Formula, Space group, Functional, Result
CeY2Pt3, Cmcm, DFT (r2SCAN), density 11.00 g/cm³; energy above competing phases 13 meV/atom; cohesive energy 6.17 eV/atom; states at Fermi level 0.91 per eV per atom
TlWSe2Cl, Pca21, DFT (r2SCAN), density 7.52 g/cm³; energy above competing phases 17 meV/atom; cohesive energy 4.10 eV/atom
bonacinaite (ScAsO4·2H2O), -, r2SCAN+rVV10, density 2.82 g/cm³; energy above competing phases 1 meV/atom; cohesive energy 4.61 eV/atom
Li2Ni5Ga, I4/mmm, DFT-PBE, density 6.97 g/cm³; energy above competing phases 48 meV/atom; cohesive energy 3.84 eV/atom; states at Fermi level 0.90 per eV per atom